Within HISS + transition-state theory with r2SCAN prefactors, missing oxygen atom in an amorphous InGaZnO4 network quenched at 3 K/ps (168-atom supercell, sample 1) (remark: a learned potential made the glass; not checked against measurements) is found to have a log₁₀(D / cm² s⁻¹) at 100 °C for E_F = E_CBM, including trapping at q = 0 of -22.6, a log₁₀(D / cm² s⁻¹) at 200 °C for E_F = E_CBM, including trapping at q = 0 of -17.9, a log₁₀(D / cm² s⁻¹) at 300 °C for E_F = E_CBM, including trapping at q = 0 of -14.9 and a log₁₀(D / cm² s⁻¹) at 400 °C for E_F = E_CBM, including trapping at q = 0 of -12.9. interstitial C near the SiO2/4H-SiC interfaces on both polar faces (model 3) (5.0 Å from the C-face 4H-SiC (000-1) interface (interface 2) into the amorphous SiO2, (1 O + 1 Si) bonded at q = +2, (1 O + 2 Si) bonded at q = -2) was studied in HSE06 hybrid DFT (remark: one site in one model; this method missed its lab check), where its C-13 Fermi contact hyperfine constant A_iso of the most spin-polarized atom, charge state -1 equals 50.3 MHz. the gas-phase protolysis WOCl4 + HBr → WOBrCl3 + HCl was studied in transition-state theory with Eckart tunneling on r2SCAN-D4//ωB97X-D3(BJ) (remark: the same calculation in ωB97M-V missed its lab check on rates), where its log₁₀ of the second-order rate constant (cm³ molecule⁻¹ s⁻¹) in the infinite-pressure limit at 100 °C equals -18.0, its log₁₀ of the second-order rate constant (cm³ molecule⁻¹ s⁻¹) in the infinite-pressure limit at 200 °C equals -17.0, its log₁₀ of the second-order rate constant (cm³ molecule⁻¹ s⁻¹) in the infinite-pressure limit at 300 °C equals -16.3 and its log₁₀ of the second-order rate constant (cm³ molecule⁻¹ s⁻¹) in the infinite-pressure limit at 400 °C equals -15.8. Within PBEsol ΔSCF on r2SCAN+rVV10 geometries, an O atom (in CH3O; bonded to C, and to 3 W of the surface) of the adsorbed product of the step MeOH → OMe* + H* (MeOH dissociates at a bond to H) on W(110), with half a layer of O in threefold hollows (2×1) (coverage 0.88 per nm²) (remark: not checked against measurements; the product may have lower forms) is found to have a core-level O 1s binding-energy shift (relative to O bonded to H and C in gaseous MeOH, after adding the adsorbate-free surface's work function) of -1.53 eV. Within rev-vdW-DF2, the reaction CoCp(CO)2(g) + 1/2 CH3OH(g) → Co(s) + CpH(g) + 1/2 HCHO(g) + 2 CO(g) (remark: this method missed its lab check, putting depositions too far uphill) is found to have a reaction energy (electronic) of 2.33 eV, a reaction Gibbs energy at 200 °C with all gaseous species at partial pressures of 1 bar of 0.75 eV, a reaction Gibbs energy at 300 °C with all gaseous species at partial pressures of 1 bar of 0.46 eV and a reaction Gibbs energy at 400 °C with all gaseous species at partial pressures of 1 bar of 0.17 eV. A defect pair of Hf substituting for Al and Ga substituting for Al in aluminum nitride AlN (charge 0, spin 1/2, about C1 symmetry, nucleus: Al with 4 N at 1.87 to 1.89 Å, 3.27 Å from the atom with the most spin) was studied in r2SCAN on HSE06 geometries (remark: the isotropic part lacks core polarization), where its ²⁷Al isotropic hyperfine coupling constant equals 34.7 MHz and its ²⁷Al anisotropic hyperfine constant b (A∥ = a + 2b) equals 1.55 MHz. The reaction N-SiH2I* + NH2 → N-SiH2(NH2)* + I (ligand's substitution by a radical; following N-H* + SiH2I2 → N-SiH2I* + HI; the grafted Si is bonded to one NH of the surface) on β-Si3N4(0001) slab with 6.0 NH2 and 6.0 NH surface sites per nm² (cell area 1.50 nm²) was studied in HSE06-D3(BJ)//r2SCAN+rVV10 (remark: the products apart lie too high, without the free I atom's spin-orbit coupling), where its calculated E_gap (thin slab, incl. surface states, after reaction, any gas product removed) equals 4.18 eV, its post-reaction HOMO level of the slab relative to E_vac (any gaseous by-product removed) equals -4.91 eV and its vacuum-aligned lowest empty level of the slab after reaction and purge of any gaseous product equals -0.73 eV. the aqueous oxidation of the Si-P bond of SiH2(OH)-PH2 (a cluster model of phosphorus-doped silicon) by H2O2 with F⁻ (extra explicit H2O: 3, etchant: 1 M and preassociated, oxidation: multistep) was studied in r2SCAN-D4/SMD//B3LYP-D4 (remark: this method missed its lab check), where its ΔG(separated reactants → reactant complex) at 25 °C equals 5.8 kJ/mol, its Gibbs free energy difference ΔG at 25 °C of transition state 1 (Si-O formation accompanied by H transfer) with respect to the sum of the isolated reactants equals 47.9 kJ/mol, its G(adduct intermediate) − G(separated reactants) at 25 °C equals 43.6 kJ/mol, its Gibbs energy of the second transition state relative to the separated reactants, P-O forms, Si-P breaks, O-O breaks and 2 H transfers, 25 °C equals 33.5 kJ/mol and its ΔG of the product complex vs. separated reactants (25 °C) equals -408.1 kJ/mol. Within DFT (PBEsol), substitution of Si by Mn at the coincidence interface formed by the Si-terminated (111) surface of CoSi2 and the (0001) surface of Ru (0.86 nm² of interface per solute atom, supercell with 7:13 surface cells, rotation angle 5.2°, in-plane strains in Ru of 2% and 2%) (remark: not checked against measurements; an idealized interface, with no sites tried inside the Ru) is found to have a segregation energy at the most stable site, relative to a substitutional site in bulk CoSi2 (negative = favorable segregation) of 0.07 eV. the aqueous cleavage of the Si-C bond of SiF3-CH2Cl (a cluster model of a low-k film, as made or after a plasma) by OH⁻ (3 further explicit waters, etchant at 1 mol/L, associative path) was studied in PBE0-D3(BJ)/SMD//B3LYP-D4 (remark: this method missed its lab check), where its ΔG(separated reactants → reactant complex) at 25 °C equals 33.7 kJ/mol, its Gibbs energy change from the separated reactants to the first intermediate (adduct) at 25 °C equals -61.5 kJ/mol, its Gibbs energy at 25 °C of the second transition state, where the silicon–oxygen bond forms, referenced to infinitely separated reactants equals -25.6 kJ/mol, its ΔG of the second intermediate vs. separated reactants (adduct, 25 °C) equals -29.0 kJ/mol, its third-transition-state Gibbs energy measured from the separated reactants, for breaking of the Si-C bond and transfer of H, 25 °C equals 62.3 kJ/mol and its ΔG of the product complex vs. separated reactants (25 °C) equals -158.3 kJ/mol. Within rev-vdW-DF2, the band of the symmetric Hf-O stretch of O bonded to two Al and Hf (mixed with the skeletal bend at Al bonded to six O; bend of OH bonded to two Al and Hf; one mode per cell) at the reacting site before the step O-H* + (O)2HfCl2* → (O)3HfCl* + HCl (earlier: HfCl4 binds at O-H and loses Cl as HCl, then the grafted group loses Cl as HCl to another O-H) on (0001)-oriented α-Al2O3 with a hydroxylated surface (15.3 bridging OH sites/nm²) (1.4 nm² surface cell) (remark: not checked against measurements) is found to have an out-of-plane IR intensity per cell of 34 km/mol. Within optB88-vdW//rev-vdW-DF2, the reaction Ni(tmeda)Cl2* → NiCl2* + tmeda* on Ni/Si-terminated NiSi(111) precovered with 5.2 CH3 per nm² (1.54 nm² cell, tmeda: tetramethylethylenediamine) (remark: the same calculation in rev-vdW-DF2 missed its lab check on clean surfaces' barriers; the clean surface's value is doubtful; DFT didn't follow the whole path; it binds differently on the clean surface) is found to have a ΔE_a,app (covered − clean), with gas-phase reference states of 2.11 eV. A C atom (bonded to 2 F, and to 2 Mo of the surface) of intact adsorbed CF2 on 0.5 ML O(3-fold hollow)/Mo(110)-(2×1) (surface coverage 0.89 nm⁻²) was studied in r2SCAN ΔSCF on r2SCAN+rVV10 geometries (remark: not checked against measurements), where its E_B(C 1s) + Φ(adsorbate-free surface) − E_B(C 1s of C bonded to 2 F in gas-phase CF2) equals -7.09 eV, its carbon 1s chemical shift (initial-state part, relative to carbon bonded to 2 F in CF2 vapour, after adding the work function of the surface without adsorbates) equals -1.25 eV and its final-state (FS) term of the C 1s CLS (ref. C bound to 2 F in CF2 gas, adsorbate-free surface WF added) equals -5.84 eV. Within optB86b-vdW, a bilayer of BiTeBr (Br-Bi-Te from the bottom) on BiTeBr (Te-Bi-Br from the bottom) sliding from AbC AcB to AbC BaC stacking (stacking written from the bottom layer up, anion sites capitalized) (remark: not checked against measurements; sensitive to the choice of valence shells) is found to have an energy per unit length of a shear soliton (FK model) of 0.481 eV/nm, an energy per unit length of a tensile strain soliton (FK model) of 0.795 eV/nm and a tensile domain wall thickness in the FK model of 4.77 nm. Within r2SCAN on r2SCAN+rVV10 geometries, a Cl atom (bonded to Cl) of intact adsorbed Cl2 on amorphous HfO2 with 6.7 F per nm² (coverage 0.84 per nm²) (remark: one small patch, and a learned potential made the glass; the surface is metastable, as it has a lower form; less sure, as electrons probably drifted into a level that the hole pulls down) is found to have a Bader charge of Cl with the core hole (hole charge included) of 0.34 e and an adsorbate's uptake of Bader electrons in response to core ionisation (overstates the charge transfer) of 0.54. Within r2SCAN meta-GGA, P on Ge's site next to interstitial O in zinc-blende SiGe [F-43m] (an ordered alloy, charge +1, Cs symmetry, local vibrational mode: the 2nd highest of 7) is found to have a Δω_harm (¹⁶O → ¹⁸O at the defect O) of -9.9 cm^-1 and a harmonic frequency shift on substituting ³⁰Si for ²⁸Si at a neighboring site 1.60 Å from the defect O atom of -7.2 cm^-1.